Computed values

Within HSE06+D3, NdBiO2Br2 in No. 129 (temperature: 300) is found to have a lattice thermal conductivity (LTC) along the highest-LTC direction, HSE06-BTE, 300 K of 3.93 W/(m·K), a HSE06-BTE average κ_lat at 300 K with no isotope scattering of 2.85 W/(m·K), a HSE06-BTE ratio of four-phonon to total scattering for heat-conducting modes at T = 300 K of 13.2 % and a thermal-conductivity-weighted median phonon mean free path at 300 K from HSE06 BTE calculations of 13.2 nm. NdZnSbO in No. 129 (temperature: 300, grain: 20) was studied in HSE06, where its lattice thermal conductivity (LTC) along the highest-LTC direction, HSE06-BTE, 300 K equals 3.94 W/(m·K), its HSE06-BTE average κ_lat at 300 K with no isotope scattering equals 3.34 W/(m·K), its HSE06-BTE ratio of four-phonon to total scattering for heat-conducting modes at T = 300 K equals 10.0 %, its thermal-conductivity-weighted median phonon mean free path at 300 K from HSE06 BTE calculations equals 10.8 nm, its lattice thermal conductivity along the a axis at 300 K from the Boltzmann transport equation with HSE06 equals 3.94 W/(m·K) and its HSE06 phonon thermal conductivity in the b direction at 300 K from Boltzmann transport theory equals 3.94 W/(m·K). Sr2CuAs2O8 in C2/m (temperature: 300) was studied in HSE06 (remark: without scattering by spins), where its lattice thermal conductivity (LTC) along the highest-LTC direction, HSE06-BTE, 300 K equals 8.95 W/(m·K), its HSE06-BTE average κ_lat at 300 K with no isotope scattering equals 7.71 W/(m·K), its lattice thermal conductivity along the a axis at 300 K from the Boltzmann transport equation with HSE06 equals 5.67 W/(m·K), its HSE06 phonon thermal conductivity in the b direction at 300 K from Boltzmann transport theory equals 8.45 W/(m·K) and its κL along c at 300 K (HSE06, phonon BTE) equals 8.51 W/(m·K). Within HSE06, MgCd2Te3 in No. 44 (temperature: 300) is found to have a lattice thermal conductivity (LTC) along the highest-LTC direction, HSE06-BTE, 300 K of 5.88 W/(m·K), a HSE06-BTE average κ_lat at 300 K with no isotope scattering of 5.61 W/(m·K), a HSE06-BTE ratio of four-phonon to total scattering for heat-conducting modes at T = 300 K of 19.5 %, a thermal-conductivity-weighted median phonon mean free path at 300 K from HSE06 BTE calculations of 197.3 nm, a lattice thermal conductivity along the a axis at 300 K from the Boltzmann transport equation with HSE06 of 5.88 W/(m·K) and a HSE06 phonon thermal conductivity in the b direction at 300 K from Boltzmann transport theory of 5.15 W/(m·K). K2SiAs2 in No. 72 was studied in HSE06, where its lattice thermal conductivity (LTC) along the highest-LTC direction, HSE06-BTE, 300 K equals 2.51 W/(m·K). BaCu2O2 in No. 141 was studied in HSE06, where its lattice thermal conductivity (LTC) along the highest-LTC direction, HSE06-BTE, 300 K equals 2.85 W/(m·K). weberite-type Y3TaO7 in No. 20 was studied in HSE06, where its lattice thermal conductivity (LTC) along the highest-LTC direction, HSE06-BTE, 300 K equals 3.60 W/(m·K). Ba2Ag2Te3 in No. 12 (temperature: 300) was studied in HSE06, where its lattice thermal conductivity (LTC) along the highest-LTC direction, HSE06-BTE, 300 K equals 0.62 W/(m·K), its HSE06-BTE average κ_lat at 300 K with no isotope scattering equals 0.51 W/(m·K), its HSE06-BTE ratio of four-phonon to total scattering for heat-conducting modes at T = 300 K equals 17.8 %, its thermal-conductivity-weighted median phonon mean free path at 300 K from HSE06 BTE calculations equals 14.8 nm, its lattice thermal conductivity along the a axis at 300 K from the Boltzmann transport equation with HSE06 equals 0.48 W/(m·K) and its HSE06 phonon thermal conductivity in the b direction at 300 K from Boltzmann transport theory equals 0.62 W/(m·K). Within HSE06, Sc2TiO5 in No. 36 (temperature: 300) is found to have a lattice thermal conductivity (LTC) along the highest-LTC direction, HSE06-BTE, 300 K of 9.81 W/(m·K), a HSE06-BTE average κ_lat at 300 K with no isotope scattering of 9.13 W/(m·K), a HSE06-BTE ratio of four-phonon to total scattering for heat-conducting modes at T = 300 K of 7.7 %, a thermal-conductivity-weighted median phonon mean free path at 300 K from HSE06 BTE calculations of 49.5 nm, a lattice thermal conductivity along the a axis at 300 K from the Boltzmann transport equation with HSE06 of 9.81 W/(m·K) and a HSE06 phonon thermal conductivity in the b direction at 300 K from Boltzmann transport theory of 8.00 W/(m·K). Ho3CuGeS7 in No. 173 was studied in HSE06, where its lattice thermal conductivity (LTC) along the highest-LTC direction, HSE06-BTE, 300 K equals 2.01 W/(m·K). Within HSE06, monoclinic Y2MoO6 is found to have a lattice thermal conductivity (LTC) along the highest-LTC direction, HSE06-BTE, 300 K of 3.24 W/(m·K). Within HSE06, AgGeON in Pmc21 is found to have a lattice thermal conductivity (LTC) along the highest-LTC direction, HSE06-BTE, 300 K of 21.00 W/(m·K) and a HSE06 gain in phonon thermal conductivity at 300 K on removing isotope scattering of 2.1 %. Ba3Hf2O7 in I4/mmm (temperature: 300) was studied in HSE06, where its lattice thermal conductivity (LTC) along the highest-LTC direction, HSE06-BTE, 300 K equals 4.16 W/(m·K), its HSE06-BTE average κ_lat at 300 K with no isotope scattering equals 3.52 W/(m·K), its HSE06-BTE ratio of four-phonon to total scattering for heat-conducting modes at T = 300 K equals 19.8 %, its thermal-conductivity-weighted median phonon mean free path at 300 K from HSE06 BTE calculations equals 9.5 nm, its lattice thermal conductivity along the a axis at 300 K from the Boltzmann transport equation with HSE06 equals 4.16 W/(m·K) and its HSE06 phonon thermal conductivity in the b direction at 300 K from Boltzmann transport theory equals 4.16 W/(m·K). AuAsO4 in C2/c was studied in HSE06, where its lattice thermal conductivity (LTC) along the highest-LTC direction, HSE06-BTE, 300 K equals 13.78 W/(m·K). Within HSE06, PaVO5 in C2/c is found to have a lattice thermal conductivity (LTC) along the highest-LTC direction, HSE06-BTE, 300 K of 3.31 W/(m·K). Within HSE06, orthorhombic Nd2S3 is found to have a lattice thermal conductivity (LTC) along the highest-LTC direction, HSE06-BTE, 300 K of 4.08 W/(m·K). Within HSE06, KSbP2S6 in No. 4 is found to have a lattice thermal conductivity (LTC) along the highest-LTC direction, HSE06-BTE, 300 K of 0.46 W/(m·K). Within HSE06, pyrite-type ZnSe2 is found to have a lattice thermal conductivity (LTC) along the highest-LTC direction, HSE06-BTE, 300 K of 1.49 W/(m·K). Within HSE06, defect chalcopyrite ZnGa2S4 in No. 82 is found to have a lattice thermal conductivity (LTC) along the highest-LTC direction, HSE06-BTE, 300 K of 18.91 W/(m·K). Within HSE06, Cu2ZnGeTeS3 in No. 8 is found to have a lattice thermal conductivity (LTC) along the highest-LTC direction, HSE06-BTE, 300 K of 6.61 W/(m·K). Within HSE06, Mg3WN4 in No. 31 (temperature: 300) is found to have a lattice thermal conductivity (LTC) along the highest-LTC direction, HSE06-BTE, 300 K of 39.21 W/(m·K), a HSE06-BTE average κ_lat at 300 K with no isotope scattering of 36.90 W/(m·K), a HSE06-BTE ratio of four-phonon to total scattering for heat-conducting modes at T = 300 K of 2.2 %, a thermal-conductivity-weighted median phonon mean free path at 300 K from HSE06 BTE calculations of 197.8 nm, a lattice thermal conductivity along the a axis at 300 K from the Boltzmann transport equation with HSE06 of 37.02 W/(m·K) and a HSE06 phonon thermal conductivity in the b direction at 300 K from Boltzmann transport theory of 30.37 W/(m·K). Within HSE06, kyawthuite (BiSbO4) in C2/c is found to have a lattice thermal conductivity (LTC) along the highest-LTC direction, HSE06-BTE, 300 K of 10.61 W/(m·K). ZnAlPS in Pmn21 (temperature: 300) was studied in HSE06, where its lattice thermal conductivity (LTC) along the highest-LTC direction, HSE06-BTE, 300 K equals 18.67 W/(m·K), its HSE06-BTE average κ_lat at 300 K with no isotope scattering equals 17.76 W/(m·K), its HSE06-BTE ratio of four-phonon to total scattering for heat-conducting modes at T = 300 K equals 7.9 %, its thermal-conductivity-weighted median phonon mean free path at 300 K from HSE06 BTE calculations equals 329.4 nm, its lattice thermal conductivity along the a axis at 300 K from the Boltzmann transport equation with HSE06 equals 18.67 W/(m·K) and its HSE06 phonon thermal conductivity in the b direction at 300 K from Boltzmann transport theory equals 15.31 W/(m·K). MgZn4Se5 in I-4 (temperature: 300, grain: 20) was studied in HSE06, where its lattice thermal conductivity (LTC) along the highest-LTC direction, HSE06-BTE, 300 K equals 12.90 W/(m·K), its HSE06-BTE average κ_lat at 300 K with no isotope scattering equals 13.16 W/(m·K), its HSE06-BTE ratio of four-phonon to total scattering for heat-conducting modes at T = 300 K equals 12.6 %, its thermal-conductivity-weighted median phonon mean free path at 300 K from HSE06 BTE calculations equals 189.1 nm, its lattice thermal conductivity along the a axis at 300 K from the Boltzmann transport equation with HSE06 equals 12.90 W/(m·K) and its HSE06 phonon thermal conductivity in the b direction at 300 K from Boltzmann transport theory equals 12.90 W/(m·K). Within HSE06, Cr5(PO4)4 in No. 2 (temperature: 300) (remark: without scattering by spins) is found to have a lattice thermal conductivity (LTC) along the highest-LTC direction, HSE06-BTE, 300 K of 4.71 W/(m·K), a HSE06-BTE average κ_lat at 300 K with no isotope scattering of 4.10 W/(m·K), a lattice thermal conductivity along the a axis at 300 K from the Boltzmann transport equation with HSE06 of 4.17 W/(m·K), a HSE06 phonon thermal conductivity in the b direction at 300 K from Boltzmann transport theory of 4.29 W/(m·K) and a κL along c at 300 K (HSE06, phonon BTE) of 3.52 W/(m·K). Within HSE06, Bi2TiO5 in No. 36 is found to have a lattice thermal conductivity (LTC) along the highest-LTC direction, HSE06-BTE, 300 K of 1.88 W/(m·K). Within HSE06, Mg5SeS4 in I4/mmm is found to have a lattice thermal conductivity (LTC) along the highest-LTC direction, HSE06-BTE, 300 K of 7.88 W/(m·K). Within HSE06, CsAgThS3 in Cmcm (temperature: 300) is found to have a lattice thermal conductivity (LTC) along the highest-LTC direction, HSE06-BTE, 300 K of 2.63 W/(m·K), a HSE06-BTE average κ_lat at 300 K with no isotope scattering of 1.52 W/(m·K), a HSE06-BTE ratio of four-phonon to total scattering for heat-conducting modes at T = 300 K of 21.0 %, a thermal-conductivity-weighted median phonon mean free path at 300 K from HSE06 BTE calculations of 10.9 nm, a lattice thermal conductivity along the a axis at 300 K from the Boltzmann transport equation with HSE06 of 2.63 W/(m·K) and a HSE06 phonon thermal conductivity in the b direction at 300 K from Boltzmann transport theory of 0.45 W/(m·K). Within HSE06, Ba3(AsO4)2 in R-3m is found to have a lattice thermal conductivity (LTC) along the highest-LTC direction, HSE06-BTE, 300 K of 1.16 W/(m·K). Within HSE06, alpha-Rh2O3 (temperature: 300) is found to have a lattice thermal conductivity (LTC) along the highest-LTC direction, HSE06-BTE, 300 K of 86.10 W/(m·K), a HSE06-BTE average κ_lat at 300 K with no isotope scattering of 82.78 W/(m·K), a HSE06-BTE ratio of four-phonon to total scattering for heat-conducting modes at T = 300 K of 1.6 %, a thermal-conductivity-weighted median phonon mean free path at 300 K from HSE06 BTE calculations of 210.2 nm, a lattice thermal conductivity along the a axis at 300 K from the Boltzmann transport equation with HSE06 of 81.02 W/(m·K) and a HSE06 phonon thermal conductivity in the b direction at 300 K from Boltzmann transport theory of 81.02 W/(m·K). Within HSE06, Cs2Zn3S4 in No. 72 is found to have a lattice thermal conductivity (LTC) along the highest-LTC direction, HSE06-BTE, 300 K of 1.67 W/(m·K). Zn5In2S8 in P2 (temperature: 300) was studied in HSE06, where its lattice thermal conductivity (LTC) along the highest-LTC direction, HSE06-BTE, 300 K equals 10.66 W/(m·K), its HSE06-BTE average κ_lat at 300 K with no isotope scattering equals 9.64 W/(m·K), its HSE06-BTE ratio of four-phonon to total scattering for heat-conducting modes at T = 300 K equals 10.0 %, its thermal-conductivity-weighted median phonon mean free path at 300 K from HSE06 BTE calculations equals 198.5 nm, its lattice thermal conductivity along the a axis at 300 K from the Boltzmann transport equation with HSE06 equals 9.84 W/(m·K) and its HSE06 phonon thermal conductivity in the b direction at 300 K from Boltzmann transport theory equals 8.03 W/(m·K).